low-density amorphous form of SiO2, one triplet O2 molecule by transition-state theory on r²SCAN+rVV10 (remark: not checked against measurements; the glass is a bond-switching model; the search can miss sites where the gas takes an electron or reacts; uncertain by an order of magnitude or more; a real film may be far more permeable; in some cells the top is approximate, as no saddle converged, or what the saddle joins is unconfirmed) → log10 of the permeability in mol/(m s Pa) (dilute gas, 25 °C, median over 5 cells) -10.8, log10 of the permeability in mol/(m s Pa) (dilute gas, 200 °C, median over 5 cells) -11.5, log10 of the permeability in mol/(m s Pa) (dilute gas, 400 °C, median over 5 cells) -11.9, log10 of the permeability in mol/(m s Pa) (dilute gas, 900 °C, median over 5 cells) -12.1